First-principles data

At the ωB97M-V//ωB97X-D3(BJ) level, the gas-phase reaction e + Al(SH)₂ → SH⁺ + Al(SH) + 2e (remark: not checked against measurements) shows a reaction threshold energy from thermochemistry at 0 K of 12.51 eV.
According to harmonic transition-state theory on optB88-vdW//rev-vdW-DF2, CHNH₂* → CNH₂* + H* on the Si-terminated tetragonal MoSi₂(112) surface (remark: the same calculation in rev-vdW-DF2 missed its lab check on barriers; the surface itself rearranges) has a base-10 logarithm of the forward reaction rate constant in s⁻¹ at 200 °C of 4.3, a base-10 logarithm of the forward reaction rate constant in s⁻¹ at 300 °C of 5.9 and a base-10 logarithm of the forward reaction rate constant in s⁻¹ at 400 °C of 7.1.
According to LDA on r2SCAN geometries, the coherent twin boundary on (111) in Ag (Fm-3m) (remark: not checked against measurements) has a fault energy per unit area of 14.4 mJ/m².
At the HSE level, Pca2₁ HfO₂ with 3.12% Sc on cation sites and 1.56% H on anion sites (stress-free, one quasi-random Hf31ScO63H cell) shows a mean static dielectric constant at fixed strain of 20.6, a static dielectric constant for E ∥ a (long axis), clamped cell of 18.2, a static relative permittivity ε_r along the b axis at constant strain of 22.1 and a static relative permittivity ε_r along the polar c-axis at constant strain of 21.4.
At the LAK on r2SCAN geometries level, an In atom (neighbours O at 2.06, 2.13, 2.18, 2.19, 2.26 and 2.46 Å; nearest metal Zn at 2.97 Å; 5.59 Å from the defect) at an O vacancy (charge +1; the missing O was bonded to 2 In and 1 Ga; nearest metals In at 1.9 Å, In at 2.0 Å, Ga at 2.1 Å, Ga at 2.9 Å and In at 3.5 Å) in underdense amorphous InGaZnO₄ of density 5.24 g/cm³ (remark: a learned potential made the glass; this form is never the stable one in HSE06) shows a l = 0 component of the spin population in the atom's PAW augmentation sphere of 0.003 electrons, an α minus β p-electron population in the atom's PAW sphere of 0.002 electrons and a n_d↑ − n_d↓ in the atom's PAW sphere of 0.001 electrons.
According to r2SCAN+rVV10, the etch step (*Si)SiCl3 + *Ge-Cl → *Si-*Ge + SiCl4(g), where the two that stay were already bonded before the step (SiCl4 leaving, with a neighbour's Cl; once the site has reacted with 2 HCl) on (100)-(2×1) Si₀.₅Ge₀.₅ with one Cl on each dimer atom (1.22 nm² cell) (remark: not checked against measurements; includes the strain of a crowded layer; one random arrangement of the alloy) has a reaction energy to the adsorbed products, before desorption of 0.31 eV.
According to HSE06 on r2SCAN geometries, a Ga atom (bonded to 4 O at 1.80 to 1.93 Å) (the lower in coupling of 2 such) in amorphous InGaZnO_x (In/Ga/Zn molar ratio 1/2/1) (defect-free, quenched sample 3) (remark: such values missed their lab check; a learned potential made the glass) has a ⁷¹Ga NMR quadrupolar coupling parameter C_Q of -23.2 MHz.
According to HSE, cobalt at an interstitial site in zirconium(IV) oxide (P4₂/nmc) (remark: a lower state may be missing; less sure for a partly filled d or f shell; the host's gap may be too narrow; this method missed its lab check) has a (2+/1+) double donor level above the valence band of 3.35 eV and a (2+/1+) double donor level below the conduction band of 2.39 eV.
According to r2SCAN+rVV10//rev-vdW-DF2, Ta(NH₂)I(ads) → Ta(NH)I(ads) + H(ads) on ε-TaN(101̄1) (N termination) (remark: the same calculation in rev-vdW-DF2 missed its lab check) has a forward activation barrier from the adsorbed reactant of 0.91 eV.
At the B3LYP-D4/C-PCM level, the sixth transition state in the aqueous cleavage of the Si-N bond of Si(NH2)F2-N(SiH3)2 (a cluster model of silicon nitride) by water (helped by H3PO4) (3 further explicit waters, etchant at 1 mol/L, associative path; at this point: Si-N breaks) shows a length of the Si–N bond to the leaving group of 2.708 Å and a magnitude of the imaginary frequency ν‡ of 86 cm-1.
According to r²SCAN, aluminum at an interstitial site in alpha-trisilicon tetranitride (P31c) has a Q_Bader(Al), q = +3 of 2.48 e, a Q_Bader(Al), q = +2 of 1.75 e, a Q_Bader(Al), q = -2 of 2.52 e and a Q_Bader(Al), q = -3 of 2.52 e.
At the PBE0-D3(BJ) on r2SCAN+rVV10 geometries level, the reaction Si-O + HCl → Si-Cl + H-O of one molecule with one Si-O bond in porous organosilicate glass (SiCOH) with a CH3:Si ratio of 2:3 (Si₂₇C₁₈O₄₅H₅₄ model) (at one 1.61 Å bond picked as typical, with the attacked Si bonded to 4 O, and the leaving O to 2 Si at an angle of 149° to the bond) (remark: barely checked against measurements; the glass is a bond-switching model; probably about 0.2 eV too low, to judge by coupled cluster on molecules) shows an E(TS) − E(free molecule) − E(empty glass) of 1.37 eV and a reaction barrier measured from the molecule's most stable state beside the bond of 1.79 eV.
At the RPBE//r2SCAN+rVV10 level, the reaction Hf(NEtMe)4 → Hf(NEtMe)3* + NEtMe* (Hf(NEtMe)4 = tetrakis(ethylmethylamido)hafnium) on clean tungsten (110) surface (1.13 nm² cell) (remark: not checked against measurements) shows an annealed-surface reaction energy, separated reactants to adsorbed products of 0.39 eV.
According to r2SCAN ΔSCF, a pair made of a carbon-for-aluminum substitution and an oxygen-site vacancy in corundum (aluminum(III) oxide) (charge +3, atom: C with 3 O at 1.29 to 1.30 Å, part of the defect) (remark: such values missed their lab check; less sure, as charge may have moved towards the hole) has a C 1s BE shift referenced to the carbon-on-aluminum defect with charge +1 of 0.67 eV and a final-state component of the C 1s CLS (vs. C_Al with q = +1) of 0.17 eV.
According to r²SCAN, a Zn atom (bonded to 5 O; 2.50 Å from the defect) at interstitial H (charge -1; as a hydroxyl; nearest metals Zn at 2.4 Å, Zn at 2.5 Å, In at 2.7 Å, Zn at 2.8 Å and Zn at 3.3 Å) in amorphous In-Ga-Zn oxide (In:Ga:Zn = 1:1:2) (remark: such values missed their lab check; a learned potential made the glass; metals trap two of the electrons, and in HSE06 such forms are almost never as stable as charge +1; includes a lasting rearrangement of the glass) has a nuclear quadrupole coupling constant C_Q of ⁶⁷Zn of -32.2 MHz and a η (EFG) of 0.30.
At the RPBE on rescaled rev-vdW-DF2 geometries level, Si in place of one Ru atom in the top plane of the Al/Ru-terminated RuAl(110) surface (remark: the same calculation in rev-vdW-DF2 missed its lab check on pure metals) shows a substitutional formation energy E_form (Si supplied by solid silicon, Ru removed to solid ruthenium) of -0.62 eV and a seg. energy (ref. like site at depth 4.2 Å, negative favors this site) of -1.37 eV.
According to scalar-relativistic r2SCAN, an isolated pair of neutral Se and Zr atoms (lowest electronic state found, classical scattering by the repulsive part of the potential, Se striking Zr at rest, by laboratory energy) (remark: not checked against measurements) has a nuclear stopping power per unit atomic number density at 187 eV of 432 eV Å², a nuclear stopping power per unit atomic number density at 560 eV of 796 eV Å², a nuclear stopping power per unit atomic number density at 1866 eV of 1400 eV Å² and a nuclear stopping power per unit atomic number density at 5597 eV of 2230 eV Å².
At the PBEsol ΔSCF on r2SCAN+rVV10 geometries level, a C atom (in C4H9S; bonded to 2 H, C and S) of reacted BuSH (split into C4H9S (on Rh) and H (on Rh)) on bare Rh(111) (coverage 1.01 per nm²) (remark: its lab check passed, but had no case like this; other products may be lower) shows a binding energy of the C 1s photoemission line (zero at the Fermi level, calibrated using one measured line) of 284.84 eV.
At the optB88-vdW//rev-vdW-DF2 level, the reaction Ir(EtCp)(CO)2* → Ir(CO)2* + (EtCp)* on Ir(111) (remark: the same calculation in rev-vdW-DF2 missed its lab check) shows a forward activation barrier from the adsorbed reactant of 0.43 eV and an apparent activation barrier, referenced to the gas-phase reactant of -3.14 eV.
At the r²SCAN level, an In atom (bonded to 5 O; 3.77 Å from the defect) at interstitial H (charge -1; as a hydroxyl; nearest metals In at 2.6 Å, In at 2.7 Å, In at 3.0 Å, Zn at 3.0 Å and In at 3.2 Å) in amorphous InGaZnO_x (In/Ga/Zn molar ratio 4/2/3) (remark: not checked against measurements; a learned potential made the glass; metals trap two of the electrons, and in HSE06 such forms are almost never as stable as charge +1; without the cell's charged background, about 0.2 eV higher per unit of positive charge; with the core hole its sign may differ) shows an initial-state contribution to the In 1s binding energy shift from the average over In atoms in the defect-free film of 0.01 eV and an In 1s binding energy shift without final-state effects, relative to the same atom in the absence of the defect of 0.12 eV.
According to r2SCAN ΔSCF on r2SCAN+rVV10 geometries, an S atom (in CH3O3S; bonded to 3 O and C) of reacted MeSO3H (split into CH3O3S (on Ru) and H (on O)) on Ru(0001)-(2×2) with 0.25 ML of O in hcp sites (coverage 0.99 per nm²) (remark: its lab check passed, but had no case like this; other products may be lower) has a binding energy of the S 2p3/2 photoemission line (zero at the Fermi level, calibrated using one measured line) of 168.51 eV.
At the LAK on r2SCAN geometries level, an O atom (bonded to 2 Ga and 2 Zn; 3.09 Å from the defect) at an O vacancy holding one H (charge +1; as H on metal; the missing O was bonded to 2 In and 1 Ga; nearest metals In at 2.0 Å, In at 2.4 Å, Ga at 2.4 Å, Ga at 3.2 Å and Zn at 3.5 Å) in amorphous InGaZnO_x (In/Ga/Zn molar ratio 3/1/2) (remark: such values missed their lab check; a learned potential made the glass) shows a ¹⁷O C_Q of -3.01 MHz.
At the r2SCAN on HSE06 geometries level, a pair made of sulfur on a lattice site and chlorine at an interstitial site in diamond cubic elemental silicon (Fd3̄m) (charge 0, spin 1/2, about Cs symmetry, nucleus: Si with 4 Si at 2.35 to 2.36 Å, 5.57 Å from the atom with the most spin) shows a local spin population from Voronoi analysis of 0.021 electrons.
At the r²SCAN level, tetragonal (P42/nmc) Hf0.5Zr0.5O2 with Ti on 6.25% of the cation sites (clamped to the polar phase's (111) plane at -2% biaxial strain, in its own lowest orientation, one quasi-random Hf15Zr15Ti2O64 cell) (remark: not checked against measurements; the tetragonal cell is distorted, and is tetragonal only on average) shows a tr(ε_∞)/3 of 4.86.